- Fe5AlSi4 [Cmmm, orthorhombic], (1 0 0) face: RPBE CH3 adsorption energy using the revised PBE functional of Hammer, Hansen and Nørskov 0.70 eV
- MnP-type RhGe, (0 1 1) face: RPBE CH3 adsorption energy using the revised PBE functional of Hammer, Hansen and Nørskov 0.56 eV